DFT results

monoclinic HfO2 [P21/c], Tc on Hf's site, net spin 1 μB at charge -2 and 0 μB at charge -3
functional: r²SCAN + one-dimensional multiphonon theory with HSE06 coupling
remark: one charge is never the lowest (negative U); a lower electronic state was found; the carrier changes its orbital on the way; one vibration describes it poorly; such values missed their lab check badly, and real capture can be far faster
direct multiphonon electron capture cross-section at 300 K, charge state -2: 1.7e-23 cm²

β-gallium oxide [C2/m], Ag(Ga), on the Ga site with 6 O neighbours at a mean 2.00 Å, net spin 1 μB at charge -1 and 0 μB at charge -2
functional: r²SCAN + one-dimensional multiphonon theory with HSE06 coupling
remark: depends on where the coupling is taken; such values missed their lab check badly, and real capture can be far faster
direct multiphonon electron capture cross-section at 300 K, charge state -1: 2.3e-19 cm²

α-quartz silica [P3221], Na(i), net spin 0 μB at charge +1 and 1 μB at charge 0
functional: HSE06 + one-dimensional multiphonon theory
remark: one charge is never the lowest (negative U); one vibration describes it poorly; from an extrapolated curve; other routes probably dominate; such values missed their lab check badly, and real capture can be far faster
direct multiphonon electron capture cross-section at 300 K, charge state +1: 4e-21 cm²
direct multiphonon electron capture cross-section at 450 K, charge state +1: 2e-18 cm²
direct multiphonon rate coefficient for electron capture at T = 300 K into the defect with initial charge q = +1: 6.7e-14 cm³/s
E_a of the electron capture cross section around 300 K, defect initially in charge state +1: 0.47 eV

β-silicon nitride, Pt(Si), net spin 1 μB at charge +1 and 0 μB at charge 0
functional: HSE06 + one-dimensional multiphonon theory
remark: depends on where the coupling is taken; such values missed their lab check badly, and real capture can be far faster
direct multiphonon-emission cross section for valence-band hole capture at 300 K, q = 0: 9.4e-16 cm²
direct multiphonon-emission cross section for valence-band hole capture at 150 K, q = 0: 1.2e-15 cm²
direct multiphonon-emission cross section for valence-band hole capture at 450 K, q = 0: 8.3e-16 cm²
nonradiative hole capture coefficient at 300 K, direct multiphonon emission, for a centre initially in charge state 0: 1.1e-08 cm³/s
apparent activation energy E_σ for hole capture at charge 0, from the cross-section near 300 K: -0.01 eV

zinc-blende GaAs [F-43m], interstitial Ir, net spin 1 μB at charge +2 and 2 μB at charge +1
functional: DD-r²SCAN + one-dimensional multiphonon theory with HSE06 coupling
remark: the spin is unsure; from an extrapolated curve; such values missed their lab check badly, and real capture can be far faster
direct multiphonon-emission cross section for valence-band hole capture at 300 K, q = +1: 1.6e-15 cm²

silicon-I, Mg(Si), net spin 3 μB at charge +1 and 2 μB at charge 0
functional: DD-r²SCAN + one-dimensional multiphonon theory with HSE06 coupling
remark: the spin is unsure; from an extrapolated curve; such values missed their lab check badly, and real capture can be far faster
direct multiphonon-emission cross section for valence-band hole capture at 300 K, q = 0: 2.5e-14 cm²

HfZrO4 [Pc], W on Hf's site, net spin 0 μB at charge +2 and 1 μB at charge +1
functional: DD-r²SCAN + one-dimensional multiphonon theory with HSE06 coupling
remark: from an extrapolated curve; other routes probably dominate; such values missed their lab check badly, and real capture can be far faster
direct multiphonon electron capture cross-section at 300 K, charge state +2: 6.4e-24 cm²

IGZO [P2/m], Ga(i), with its cations ordered, net spin 1 μB at charge +2 and 0 μB at charge +1, in a metastable form at charge +1
functional: HSE06 + one-dimensional multiphonon theory
remark: one charge is never the lowest (negative U); the same atoms are lower as another defect; from an extrapolated curve; near or past the s-wave limit, so it only shows fast capture; such values missed their lab check badly, and real capture can be far faster
direct multiphonon electron capture cross-section at 300 K, charge state +2: 1.5e-12 cm²
direct multiphonon electron capture cross-section at 150 K, charge state +2: 2.5e-12 cm²
direct multiphonon electron capture cross-section at 450 K, charge state +2: 1.2e-12 cm²
direct multiphonon rate coefficient for electron capture at T = 300 K into the defect with initial charge q = +2: 3.6e-05 cm³/s
E_a of the electron capture cross section around 300 K, defect initially in charge state +2: -0.02 eV

4H-SiC [P63mc], interstitial H, net spin 0 μB at charge +1 and 1 μB at charge 0
functional: DD-r²SCAN + one-dimensional multiphonon theory with HSE06 coupling
remark: one charge is never the lowest (negative U); one vibration describes it poorly; such values missed their lab check badly, and real capture can be far faster
direct multiphonon-emission cross section for valence-band hole capture at 300 K, q = 0: 1.4e-16 cm²

sapphire (alumina), C(i), net spin 1 μB at charge -1 and 0 μB at charge -2
functional: HSE06 + one-dimensional multiphonon theory
remark: depends on where the coupling is taken; such values missed their lab check badly, and real capture can be far faster
direct multiphonon electron capture cross-section at 300 K, charge state -1: 3.7e-18 cm²
direct multiphonon electron capture cross-section at 150 K, charge state -1: 7.3e-19 cm²
direct multiphonon electron capture cross-section at 450 K, charge state -1: 8.3e-18 cm²
direct multiphonon rate coefficient for electron capture at T = 300 K into the defect with initial charge q = -1: 6.9e-11 cm³/s
E_a of the electron capture cross section around 300 K, defect initially in charge state -1: 0.06 eV

bixbyite indium oxide, Fe(In), on the In site with 6 O neighbours at a mean 2.18 Å, net spin 3 μB at charge +2 and 4 μB at charge +1, in a metastable form at charge +1
functional: r²SCAN + one-dimensional multiphonon theory with HSE06 coupling
remark: a lower electronic state was found; from an extrapolated curve; other routes probably dominate; depends on where the coupling is taken; such values missed their lab check badly, and real capture can be far faster
direct multiphonon electron capture cross-section at 300 K, charge state +2: 2e-14 cm²

diamond-cubic Ge [Fd-3m], Pt on Ge's site, net spin 1 μB at charge -1 and 0 μB at charge -2
functional: HSE06 + one-dimensional multiphonon theory
remark: the spin is unsure; the carrier changes its orbital on the way; from an extrapolated curve; other routes probably dominate; such values missed their lab check badly, and real capture can be far faster
direct multiphonon-emission cross section for valence-band hole capture at 300 K, q = -2: 1.2e-20 cm²
direct multiphonon-emission cross section for valence-band hole capture at 450 K, q = -2: 1.6e-18 cm²
nonradiative hole capture coefficient at 300 K, direct multiphonon emission, for a centre initially in charge state -2: 2.3e-13 cm³/s
apparent activation energy E_σ for hole capture at charge -2, from the cross-section near 300 K: 0.36 eV

wurtzite gallium nitride [P63mc], H(i), net spin 1 μB at charge 0 and 0 μB at charge -1
functional: HISS + one-dimensional multiphonon theory with HSE06 coupling
remark: one charge is never the lowest (negative U); other routes probably dominate; such values missed their lab check badly, and real capture can be far faster
direct multiphonon-emission cross section for valence-band hole capture at 300 K, q = -1: 1.7e-22 cm²

monoclinic zirconia, Re(Zr), net spin 2 μB at charge -1 and 1 μB at charge -2, in a metastable form at charge -2
functional: DD-r²SCAN + one-dimensional multiphonon theory with HSE06 coupling
remark: one charge is never the lowest (negative U); a lower electronic state was found; the carrier changes its orbital on the way; such values missed their lab check badly, and real capture can be far faster
direct multiphonon electron capture cross-section at 300 K, charge state -1: 2.7e-16 cm²

zincblende Si0.5Ge0.5, V(Ge), an ordered alloy, net spin 1 μB at charge -1 and 2 μB at charge -2
functional: HSE06 + one-dimensional multiphonon theory
remark: the same atoms are lower as another defect; the spin is unsure; from an extrapolated curve; other routes probably dominate; such values missed their lab check badly, and real capture can be far faster
direct multiphonon-emission cross section for valence-band hole capture at 300 K, q = -2: 1.2e-21 cm²
direct multiphonon-emission cross section for valence-band hole capture at 450 K, q = -2: 4.2e-19 cm²
nonradiative hole capture coefficient at 300 K, direct multiphonon emission, for a centre initially in charge state -2: 2.1e-14 cm³/s
apparent activation energy E_σ for hole capture at charge -2, from the cross-section near 300 K: 0.43 eV

diamond (carbon), Os(C), net spin 0 μB at charge 0 and 1 μB at charge -1
functional: HSE06 + one-dimensional multiphonon theory
remark: such values missed their lab check badly, and real capture can be far faster
direct multiphonon electron capture cross-section at 300 K, charge state 0: 1.3e-14 cm²
direct multiphonon electron capture cross-section at 150 K, charge state 0: 2.3e-14 cm²
direct multiphonon electron capture cross-section at 450 K, charge state 0: 8.9e-15 cm²
direct multiphonon rate coefficient for electron capture at T = 300 K into the defect with initial charge q = 0: 2.2e-07 cm³/s
E_a of the electron capture cross section around 300 K, defect initially in charge state 0: -0.02 eV